Calculated properties

Si-terminated bare CoSi<sub>2</sub>(111) surface (outermost trilayer Si-Co-Si), surface Si atom (bonded to 3 Co and 3 Si, and to O of the adsorbate; 0.1 Å below the adsorbate-free surface's top heavy atom) beside intact adsorbed SiMe3(OH), adsorbed at an areal density of 0.91/nm² by r²SCAN ΔSCF on r²SCAN+rVV10 geometries (remark: its lab check passed, but had no case like this) → core-level Si 2p3/2 binding energy (from the Fermi level, calibrated to one measured line) 99.70 eV, core-level Si 2p3/2 binding-energy shift (relative to the substrate's own line) 0.31 eV, initial-state part of the Si 2p3/2 shift (relative to the substrate's own line) 0.36 eV, final-state (screening) part of the Si 2p3/2 shift (relative to the substrate's own line) -0.05 eV
p(2×2) asymmetric-dimer reconstruction of clean Si(100), surface Si atom (bonded to 3 Si, and to Cl of the adsorbate; 0.6 Å below the adsorbate-free surface's top heavy atom; one of 2 alike) beside intact adsorbed HfCl4, adsorbed at an areal density of 0.85/nm² by HSE06 ΔSCF on r²SCAN+rVV10 geometries (remark: its lab check passed, but had no case like this; at best metastable, as a reacted form is lower) → core-level Si 2p3/2 binding energy (from the vacuum level of the adsorbate-free surface, calibrated to one measured line) 105.13 eV, core-level Si 2p3/2 binding-energy shift (relative to the substrate's own line) 0.84 eV
bare (0001) face of beta-Si<sub>3</sub>N<sub>4</sub>, surface Si atom (bonded to 3 N, and to C of the adsorbate; 0.3 Å below the adsorbate-free surface's top heavy atom) beside intact adsorbed CO, adsorbed at an areal density of 0.67/nm² by r²SCAN ΔSCF on r²SCAN+rVV10 geometries (remark: its lab check passed, but had no case like this; the surface is metastable, as it has a lower form) → core-level Si 2p3/2 binding energy (from the vacuum level of the adsorbate-free surface, calibrated to one measured line) 107.08 eV, core-level Si 2p3/2 binding-energy shift (relative to the substrate's own line) 0.27 eV, initial-state part of the Si 2p3/2 shift (relative to the substrate's own line) 0.46 eV, final-state (screening) part of the Si 2p3/2 shift (relative to the substrate's own line) -0.19 eV
bare NiSi(010), in the setting Pnma, whose b is the shortest axis, Si atom (in C2H6ClSi; bonded to 2 C and Cl, and to Si of the surface) of reacted SiMe2Cl2 (split into C2H6ClSi (on Ni and Si) and Cl (on Si)), coverage 0.89 per nm² by RPBE ΔSCF on r²SCAN+rVV10 geometries (remark: its lab check passed, but had no case like this; the thin slab distorts; the surface is metastable, as it has a lower form; other products may be lower) → core-level Si 2p3/2 binding energy (from the Fermi level, calibrated to one measured line) 100.61 eV, core-level Si 2p3/2 binding-energy shift (relative to the substrate's own line) 0.93 eV
a-SiO<sub>2</sub> with OH coverage of 4.1 nm⁻², Si atom (in a molecule with no bond to the surface; bonded to 2 H and 2 N) of intact adsorbed SiH2(NHtBu)2, adsorbed at an areal density of 0.69/nm² by PBEsol ΔSCF on r²SCAN+rVV10 geometries (remark: its lab check passed, but had no case like this; one small patch, and a learned potential made the glass; the surface is metastable, as it has a lower form) → core-level Si 2p3/2 binding energy (from the vacuum level of the adsorbate-free surface, calibrated to one measured line) 106.32 eV, core-level Si 2p3/2 binding-energy shift (relative to the substrate's own line) -2.27 eV
adsorbate-free (100) surface of Si<sub>0.5</sub>Ge<sub>0.5</sub> with p(2×2)-ordered tilted dimers, surface Si atom (bonded to 2 Si and Ge, and to O of the adsorbate; 0.7 Å below the adsorbate-free surface's top heavy atom) beside intact adsorbed MeOH, adsorbed at an areal density of 0.82/nm² by r²SCAN ΔSCF on r²SCAN+rVV10 geometries (remark: one random arrangement of the alloy) → core-level Si 2p3/2 binding energy (from the vacuum level of the adsorbate-free surface, calibrated to one measured line) 105.03 eV, core-level Si 2p3/2 binding-energy shift (relative to the substrate's own line) 0.82 eV, initial-state part of the Si 2p3/2 shift (relative to the substrate's own line) 0.66 eV, final-state (screening) part of the Si 2p3/2 shift (relative to the substrate's own line) 0.16 eV
bare Ru(0001) slab, Si atom (in C3H9Si; bonded to 3 C, and to 3 Ru of the surface) of reacted SiMe3Cl (split into C3H9Si (on Ru) and Cl (on Ru)), adsorbed at an areal density of 0.99/nm² by r²SCAN ΔSCF on r²SCAN+rVV10 geometries (remark: its lab check passed, but had no case like this; other products may be lower) → core-level Si 2p3/2 binding energy (from the Fermi level, calibrated to one measured line) 99.66 eV
bare TiN(100), Si atom (bonded to H and 3 N, and to N of the surface) of intact adsorbed SiH(NMe2)3, coverage 0.86 per nm² by PBEsol ΔSCF on r²SCAN+rVV10 geometries (remark: its lab check passed, but had no case like this; the hole is probably overscreened in this small cell) → core-level Si 2p3/2 binding energy (from the Fermi level, calibrated to one measured line) 102.07 eV
bare α-Al2O3(0001), Si atom (in H5Si2; bonded to 2 H and Si, and to O of the surface) of reacted Si2H6 (split into H5Si2 (on O) and H (on Al)), coverage 0.73 per nm² by HSE06 ΔSCF on r²SCAN+rVV10 geometries (remark: its lab check passed, but had no case like this; other products may be lower) → core-level Si 2p3/2 binding energy (from the vacuum level of the adsorbate-free surface, calibrated to one measured line) 107.05 eV
bare, unpassivated amorphous InGaZnO<sub>4</sub>, Si atom (in H8NSi3; bonded to 3 H and N; Si-N 1.80 Å) of reacted trisilylamine (split into H8NSi3 (on O and Zn) and H (on Ga)), adsorbed at an areal density of 0.86/nm² by r²SCAN ΔSCF on r²SCAN+rVV10 geometries (remark: its lab check passed, but had no case like this; one small patch, and a learned potential made the glass; other products may be lower) → core-level Si 2p3/2 binding energy (from the vacuum level of the adsorbate-free surface, calibrated to one measured line) 107.37 eV
amorphous HfO2 with 6.7 OH per nm², Si atom (bonded to 2 N and 2 C) of intact adsorbed SiMe2(NMe2)2, coverage 0.84 per nm² by PBEsol ΔSCF on r²SCAN+rVV10 geometries (remark: its lab check passed, but had no case like this; one small patch, and a learned potential made the glass) → core-level Si 2p3/2 binding energy (from the vacuum level of the adsorbate-free surface, calibrated to one measured line) 105.46 eV
OH-terminated anatase TiO<sub>2</sub>(001) (4.7 terminal OH nm⁻²), Si atom (bonded to N and 3 C) of intact adsorbed SiMe3(NMe2), adsorbed at an areal density of 0.78/nm² by PBEsol ΔSCF on r²SCAN+rVV10 geometries (remark: its lab check passed, but had no case like this; the real surface's full reconstruction is left out; at best metastable, as a reacted form is lower) → core-level Si 2p3/2 binding energy (from the vacuum level of the adsorbate-free surface, calibrated to one measured line) 105.86 eV
clean (110) surface of NiAl, Si atom (bonded to 2 Cl, and to 2 Ni of the surface) of intact adsorbed SiCl2, adsorbed at an areal density of 1.08/nm² by r²SCAN ΔSCF on r²SCAN+rVV10 geometries (remark: its lab check passed, but had no case like this) → core-level Si 2p3/2 binding energy (from the Fermi level, calibrated to one measured line) 100.51 eV
clean C54 TiSi<sub>2</sub>(001) surface, surface Si atom (bonded to 2 Si and 4 Ti, and to B of the adsorbate; 0.1 Å below the adsorbate-free surface's top heavy atom) beside intact adsorbed BCl3, adsorbed at an areal density of 0.64/nm² by PBEsol ΔSCF on r²SCAN+rVV10 geometries (remark: its lab check passed, but had no case like this; the thin slab distorts; the surface is metastable, as it has a lower form) → core-level Si 2p3/2 binding energy (from the Fermi level, calibrated to one measured line) 99.11 eV, core-level Si 2p3/2 binding-energy shift (relative to the substrate's own line) -0.05 eV
bare Rh(111), Si atom (bonded to 3 N, and to 2 Rh of the surface) of intact adsorbed SiH(NMe2)3, coverage 1.01 per nm² by RPBE ΔSCF on r²SCAN+rVV10 geometries (remark: its lab check passed, but had no case like this; partly dissociated, with a bond stretched by over 18%; at best metastable, as a reacted form is lower) → core-level Si 2p3/2 binding energy (from the Fermi level, calibrated to one measured line) 100.36 eV